{"formula": "amorphous Al2SiO5", "case": "reaction Si-O + HCl → Si-Cl + H-O of one molecule with one Si-O bond, at one 1.61 Å bond picked for a low product, with the attacked Si bonded to 4 O, and the leaving O to 1 Si and 1 Al at an angle of 113° to the bond", "xc": "rev-vdW-DF2 on r2SCAN+rVV10 geometries", "remark": "the same calculation in r2SCAN+rVV10 missed its lab check on reaction energies; a learned potential made the glass; other bonds change too; the search is unsure in glasses with a metal; the molecule splits at another bond first", "ΔE_rxn (vs. free molecule + empty glass, negative = favourable) [eV]": 0.20}